The (10-10) surface of hexagonal KSrSb (P6_3/mmc) (film 15.0 angstroms in thickness) was studied in LDA, where its calculated E_g equals 0.0 eV.
The (010) surface of monoclinic Sc6GeSe2S3 (C2/m) (film 16.8 angstroms in thickness) was studied in HSE06, where its calculated E_g equals 0.0 eV.